Simulation summary

Task: estimate the optB88-vdW result for Au5Ag (P4/mmm).
Answer: electronic DOS in a window of about ±0.2 eV centered on the Fermi energy 0.305 states/eV per atom

Q: What does DFT (LDA) give for Hf₃TiCN₃ (Amm2)?
A: The electronic DOS in a window of about ±0.2 eV centered on the Fermi energy is 0.308 states/eV per atom.

Task: estimate the DFT-HSE06 result for Pt₂Ag₅ (C2/m).
Answer: electronic DOS in a window of about ±0.2 eV centered on the Fermi energy 0.222 states/eV per atom

Task: estimate the rev-vdW-DF2 result for Ba2CuAu (R3m) (on the lattice of Ba2CuZn).
Answer: electronic DOS in a window of about ±0.2 eV centered on the Fermi energy 0.620 states/eV per atom and mean magnitude of the group velocity on the Fermi surface 3.726 10⁵ m/s

Q: What does DFT-HSE06 give for Ru₂Ir (P6̄m2)?
A: The electronic DOS in a window of about ±0.2 eV centered on the Fermi energy is 0.622 states/eV per atom.

Task: estimate the vdW-DF-C09 result for LaAuAs (P3m1).
Answer: electronic DOS in a window of about ±0.2 eV centered on the Fermi energy 0.629 states/eV per atom and mean magnitude of the group velocity on the Fermi surface 3.713 10⁵ m/s

Q: What does r2SCAN+rVV10+SOC give for Nb₂Ti₂C₃ (R3m)?
A: The electronic DOS in a window of about ±0.2 eV centered on the Fermi energy is 0.427 states/eV per atom.

Q: What does MN15-L give for BaLaTe₂ (P4/mmm)?
A: The electronic DOS in a window of about ±0.2 eV centered on the Fermi energy is 0.427 states/eV per atom and the mean magnitude of the group velocity on the Fermi surface is 6.434 10⁵ m/s.